Computed values

According to transition-state theory on rev-vdW-DF2//r²SCAN+rVV10, the reaction O-H* + MoO2Cl2 → O-MoO2Cl* + HCl at a full inhibitor layer of 3-hexyne (bound by hexyne + H* → C6H11*; 2.7 per nm²), less one molecule per cell, on a-TiO2 (4.1 OH/nm²) (1.46 nm² cell, gas at 10 Pa) (remark: not checked against measurements; an unconfirmed saddle; one patch of a glass that a learned potential made; with estimated vibrations) has an activation energy for reaction out of the adsorbed state from the Arrhenius equation at 400 °C of 0.06 eV, a log10 of the surface reaction rate constant relative to the adsorbed state, k in s⁻¹, T = 400 °C of 12.8, a log10(k_rev/s⁻¹) at 400 °C of 12.8 and a log10 of the reaction probability per impingement at T = 400 °C of -0.2.